Crystal	Space group	Case	Theory	Remark	Magnetic moment [μB per atom]	lab value
HfFeBC	P4/nmm, no. 129	+4.5% biaxial strain in (001), no Poisson relaxation	PBEsol	not the ground state	0.30	-
low-temperature orthorhombic La2NiO4	-	at 10 GPa	r2SCAN	-	0.28	-
LiNbO3-type TiMnO3	-	-0.8% isotropic strain within the (0001) plane	r2SCAN	-	0.00	-
FePt2Ni	P4/mmm	-	r2SCAN	-	1.27	-
RuCoCuAl	P4mm	+2.25% shear strain between [001] and [110]	PBEsol+SOC	-	0.39	-
GdSc2ZnN	P4/mmm, no. 123	at 7.5 GPa	LDA+U	-	1.48	-
MnAu5	Pmmn, no. 59	+2.4% isotropic strain within the (100) plane	LDA	-	0.70	-
PtPd3Fe4	I4/mmm, no. 139	ferromagnetic order	PBEsol+SOC	-	1.61	-
CeCoNiBi2	P4/nmm	-	r2SCAN+SOC	doubtful	0.08	-
MgCoIrSn	F-43m, no. 216	-	rSCAN	-	0.27	-
CuMnO2	P-1	-2% uniaxial strain along [100]	r2SCAN	-	0.00	-
Cd2Ru3O8	C2/m, no. 12	-	PBEsol	-	0.01	-
Pt3Au3NiSn	Amm2, no. 38	same cell size and shape as Pd3Pt3NiSn	PBEsol	-	0.04	-
CsCl-type CoSi	Pm-3m, no. 221	ferromagnetic order	PBEsol	-	0.26	-
Fe14CoGa	Cmmm, no. 65	-	r2SCAN	-	2.33	-
MnFe2MgN	P4/mmm, no. 123	+1% isotropic strain within the (001) plane	LDA+SOC	-	0.71	-
CsTmS2	R-3m	-	PBEsol	-	0.50	-
UPtAs2	P4/nmm, no. 129	-	optB88-vdW	-	0.27	-
NiGaSi2O6	R3, no. 146	R3-type order, 100% pairs of dissimilar atoms	r2SCAN	-	0.11	-
Co3Mn2Al2Ni	P-4m2, no. 115	-	WC	-	1.11	-
Fe2Pd5Ni2Si	P4/mmm, no. 123	-	OFR2	-	0.87	-
MnSn2TaO8	Cmm2, no. 35	-	r2SCAN	-	0.33	-
Y3Ni2MnAl3	P-62m, no. 189	-	r2SCAN	-	0.39	-
SrCoCuZn	R3m, no. 160	same cell size and shape as SrPdCuZn	PBEsol	-	0.15	-
Cr3Se4	P-1	+3% biaxial strain in the (001) plane	TM	-	0.00	-
CrPd6In	P4/mmm, no. 123	ε_[100] = +0.5%, uniaxial	GAM	-	0.00	-
TaV2MoO6	R3, no. 146	-	HSE06	doubtful: the cells may differ in a second way, such as a distortion that only some of them made, so their differences needn't come from the stated change	0.30	-
OsTlBr6	R-3m	+1.5% uniaxial strain along [11-20]	SCAN+rVV10	-	0.00	-
Eu2CdAsSb	Cmc2_1, no. 36	-	HSE06	-	2.80	-
Ca2MnO4	I4/mmm, no. 139	same cell size and shape as Ca2TaO4	PBEsol	-	0.43	-
TiFeNiAl	F-43m, no. 216	-	WC	doubtful	0.12	-
Ni2MnGa	I4/mmm, no. 139	-	TPSS	-	1.03	Ni2MnGa (phase not stated): saturation moment per atom = 1.04 μB (ground-state moment)